Compound	Symmetry	System	Theory	DOS within ~0.4 eV of EF [states/eV per atom]
trigonal Hf2TiC3	P-3m1	neutral hafnium antisite on the titanium site, 48-atom cell	PBEsol	0.160
tetragonal CaPd2Au4	I4/mmm	-	r²SCAN+SOC	0.350
triclinic Hf3Zr9Mo3C13F2	P1	close pair	PBEsol	0.339
tetragonal Ca2Pd3NiAs4	P-4m2	neutral nickel antisite on the arsenic site (site 2 of 3), 30-atom cell	PBEsol	0.552